Simulation summary

| compound | space group | system | theory | result |
|---|---|---|---|---|
| NpPSe | No. 129 | - | GGA-PBEsol | mean density of states in a window of roughly ±0.2 eV centred on EF 2.062 states/eV per atom; spin polarisation near the Fermi level 89.81 %; max. atomic spin moment ms 3.410 μB |
| NbMoSi | No. 62 | under 10 GPa pressure | vdW-DF2 | mean density of states in a window of roughly ±0.4 eV centred on EF 0.664 states/eV per atom |